Calculated properties

Compound; Case; Theory; Remark; Result
COOH on F-precovered Ru(0001) (11.8 F/nm²); 1.02 nm² cell; rev-vdW-DF2; -; "q_ads (Bader) -0.06 e; adsorption-induced work function shift Δφ 0.15 eV; top harmonic vibrational frequency of the adsorbed species 2951 cm^-1"
MeOH adsorbed on amorphous Ta2O5 with 4.7 OH per nm²; coverage 0.79 per nm², intact; r2SCAN+rVV10; "one small patch, and a learned potential made the glass; the surface is metastable, as it has a lower form"; "adsorbate net charge from Bader analysis 0.06 e; vacuum level shift ΔE_vac due to adsorption -0.13 eV"
Al(CH3)-precovered (5.7 nm⁻²), Al-terminated Al3Ti(110) with adsorbed CH3; 1.4 nm² cell; rev-vdW-DF2; "the layer rearranges into a lower form than its reference; the search may have missed a lower arrangement of the layer"; "q_ads (Bader) -0.74 e; adsorption-induced work function shift Δφ 0.04 eV; top harmonic vibrational frequency of the adsorbed species 3000 cm^-1"
Hf(NMe2)4 adsorbed on bare amorphous HfO2; coverage 0.84 per nm², intact; r2SCAN+rVV10; one small patch, and a learned potential made the glass; "adsorbate net charge from Bader analysis 0.15 e; vacuum level shift ΔE_vac due to adsorption -0.55 eV"
atomic I adsorbed on Al/Sc-terminated Al3Sc(111) precovered with 6.0 I per nm²; 1.16 nm² cell; rev-vdW-DF2; -; "q_ads (Bader) -0.64 e; adsorption-induced work function shift Δφ -0.20 eV; top harmonic vibrational frequency of the adsorbed species 102 cm^-1"
SiMe4 adsorbed on Si0.5Ge0.5(100), with OH on each dimer's Si and H on its Ge, on alternate sides of the row; coverage 0.82 per nm², intact; r2SCAN+rVV10; one random arrangement of the alloy; "adsorbate net charge from Bader analysis 0.02 e; vacuum level shift ΔE_vac due to adsorption -0.12 eV"
H2 on F-precovered Rh(111) (11.9 F/nm²); 1.01 nm² cell; rev-vdW-DF2; -; "q_ads (Bader) 0.17 e; adsorption-induced work function shift Δφ -0.12 eV; top harmonic vibrational frequency of the adsorbed species 3101 cm^-1"
CH2OH adsorbed on Mo(321) precovered with 1.8 acac per nm²; 1.67 nm² cell, acac: acetylacetonate; rev-vdW-DF2; the layer has a lower arrangement that the search missed; "q_ads (Bader) -0.45 e; adsorption-induced work function shift Δφ -0.04 eV; top harmonic vibrational frequency of the adsorbed species 3191 cm^-1"
AlH(N(CH3)2) adsorbate on the Al-terminated (10-11) surface of Ni2Al3; -; rev-vdW-DF2; -; "q_ads (Bader) -0.49 e; adsorbate-induced work function change, one adsorbate per 1.21 nm² -0.04 eV; top harmonic vibrational frequency of the adsorbed species 2989 cm^-1"
WCl5 on a Si(100)-(2×1) slab whose dimers each hold one NH2 and one H, with all NH2 on the same side of the row; coverage 0.85 per nm², intact; r2SCAN+rVV10; the gap nearly closes, so it's sensitive to the cell and method; "adsorbate net charge from Bader analysis -0.23 e; vacuum level shift ΔE_vac due to adsorption 0.91 eV; absolute Hirshfeld spin moment of the adsorbate 0.99 μ_B"
AlI adsorbate on the RhAl(110) slab with mixed Al–Rh termination and a pre-existing F adlayer of 13.8 atoms/nm²; 1.01 nm² cell; rev-vdW-DF2; "the surface itself rearranges; the layer rearranges into a lower form than its reference; an adsorbed state may be short-lived; may include a further rebuilding of the surface; the layer is metastable"; "q_ads (Bader) 1.94 e; adsorption-induced work function shift Δφ -1.02 eV; top harmonic vibrational frequency of the adsorbed species 414 cm^-1"
SiH2Cl2 adsorbed on AlN(10-10), with one NH2 on each top Al and one H on each top N; coverage 1.08 per nm², intact; r2SCAN+rVV10; partly dissociated, with a bond stretched by over 18%; "adsorbate net charge from Bader analysis -0.04 e; vacuum level shift ΔE_vac due to adsorption 1.64 eV"
SiHCl2 adsorbed on a Co/Si-terminated CoSi(100) slab already carrying 1.3 iPr-amd per nm²; 1.56 nm² cell, iPr-amd: N,N'-diisopropylacetamidinate; rev-vdW-DF2; -; "q_ads (Bader) -0.28 e; adsorption-induced work function shift Δφ 0.19 eV; top harmonic vibrational frequency of the adsorbed species 1671 cm^-1"
CCHCHCHC/Ir(100); -; rev-vdW-DF2; -; "q_ads (Bader) -0.62 e; adsorbate-induced work function change, one adsorbate per 1.19 nm² -0.76 eV; top harmonic vibrational frequency of the adsorbed species 3077 cm^-1"
SiMe3Cl adsorbed on bare monoclinic ZrO2(001); coverage 0.93 per nm², intact; r2SCAN+rVV10; "the surface is metastable, as it has a lower form; at best metastable, as a reacted form is lower in r2SCAN+rVV10; a bond of the surface opens"; "adsorbate net charge from Bader analysis 0.05 e; vacuum level shift ΔE_vac due to adsorption -1.18 eV"
BCl3 adsorbed on Pt(111)-(2×2)-O with 0.25 ML O in fcc hollows; coverage 0.94 per nm², intact; r2SCAN+rVV10; "partly dissociated, with a bond stretched by over 18%; a bond of the surface opens"; "adsorbate net charge from Bader analysis 0.55 e; ΔWF on adsorption 0.44 eV"
ZrCl4 adsorbed on amorphous Si3N4 with 4.3 F and 4.3 NH per nm²; coverage 0.86 per nm², intact; r2SCAN+rVV10; "one small patch, and a learned potential made the glass; the surface is metastable, as it has a lower form"; "adsorbate net charge from Bader analysis -0.05 e; vacuum level shift ΔE_vac due to adsorption 1.15 eV"
SiH3(NiPr2) on hydroxyl-covered wurtzite ZnO(0001), bridging OH density 5.6 nm⁻²; coverage 0.92 per nm², intact; r2SCAN+rVV10; "the slab has an unscreened polarization field; at best metastable, as a reacted form is lower in r2SCAN+rVV10; a bond of the surface opens"; "adsorbate net charge from Bader analysis 0.26 e; vacuum level shift ΔE_vac due to adsorption 1.03 eV"
Ta(NMe2)5 adsorbed on Ge(100)-(2×1), with one H on each dimer atom; coverage 0.78 per nm², intact; r2SCAN+rVV10; at best metastable, as a reacted form is lower in r2SCAN+rVV10; "adsorbate net charge from Bader analysis -0.01 e; vacuum level shift ΔE_vac due to adsorption -0.35 eV"
HF adsorbed on Si-terminated NbSi2(10-12) precovered with 16.3 F per nm²; 1.53 nm² cell; rev-vdW-DF2; "the surface itself rearranges; the layer has a lower arrangement that the search missed; may include a further rebuilding of the surface"; "q_ads (Bader) -0.01 e; adsorption-induced work function shift Δφ 0.02 eV; top harmonic vibrational frequency of the adsorbed species 3776 cm^-1"
SiH2Cl2 adsorbed on Ru/Si-terminated CsCl-type RuSi(110) precovered with 6.2 CO per nm²; 0.97 nm² cell; rev-vdW-DF2; -; "q_ads (Bader) -0.03 e; adsorption-induced work function shift Δφ -0.05 eV; top harmonic vibrational frequency of the adsorbed species 1705 cm^-1"
atomic H adsorbed on Si-terminated Mo3Si(110) precovered with 8.9 Si per nm²; 1.35 nm² cell; rev-vdW-DF2; -; "q_ads (Bader) -0.60 e; adsorption-induced work function shift Δφ -0.10 eV; top harmonic vibrational frequency of the adsorbed species 2068 cm^-1"
Ti(NMe2)4 adsorbed on bare hexagonal La2O3(0001); coverage 0.83 per nm², intact; r2SCAN+rVV10; -; "adsorbate net charge from Bader analysis -0.09 e; vacuum level shift ΔE_vac due to adsorption -0.22 eV"
CH2 on the (101) face of Al/Cu-terminated θ-CuAl2; -; rev-vdW-DF2; -; "q_ads (Bader) -1.24 e; adsorbate-induced work function change, one adsorbate per 1.41 nm² -0.11 eV; top harmonic vibrational frequency of the adsorbed species 3014 cm^-1"